| Crystal | Space group | Case | Functional | Remark | Result | measured |
|---|---|---|---|---|---|---|
| Bi<sub>2</sub>GaTl | No. 123 | - | PET-MAD-S 1.6 (machine-learned potential) | doubtful: it relaxed to a cell whose proportions differ from the given one's by over 8% | volume per atom 28.5 A^3/atom | - |
| tetradymite-type Sb<sub>2</sub>SeTe<sub>2</sub> | - | - | MACE-MPA-0+D3(BJ) (machine-learned potential) | - | lowest zone-centre optic mode frequency (negative when imaginary) 53.38 cm⁻¹ | - |
| H<sub>2</sub>NiO<sub>2</sub> | No. 164 | - | rev-vdW-DF2 | - | lowest zone-centre optic mode frequency (negative when imaginary) 314.2 cm⁻¹ | - |
| MgSnN2 | P3m1 | - | LDA | doubtful; without LO-TO splitting | highest phonon wavenumber at q = 0 (without LO–TO splitting) 674 cm⁻¹ | - |
| zinc-blende InSb | F-43m | - | B3PW91 | doubtful: the run may have ended in a false, metastable or unconverged electronic or spin state | calculated band gap 0.00 eV | band gap = 0.18 eV (zincblende, 298 K) |
| SnPtSe4 | - | sheet, +1% biaxial strain in its plane | LDA | - | calculated lowest direct bandgap 1.246 eV | - |
| HfZrSn2Te8 | - | sheet | HSEsol | - | calculated band gap 0.00 eV | - |
| Ir<sub>2</sub>Co<sub>3</sub>Cr<sub>3</sub> | No. 187 | - | r2SCAN+rVV10 | - | average DOS within approximately ±0.2 eV of the Fermi level 1.004 states/eV per atom | - |